Calculated properties

Formula & Symmetry & System & Method & Remark & Electronic DOS in a window of about ±0.4 eV centered on the Fermi energy [states/eV per atom] \\
\hline
Ag3ScBi2 & C2/m & - & DFT-LDA & doubtful: the average over energy may be far from the value at the Fermi level itself, and can even change the other way & 0.359 \\
NbPtS$_2$Te$_2$ & - & two-dimensional (2D) nanosheet & r2SCAN meta-GGA & - & 0.471 \\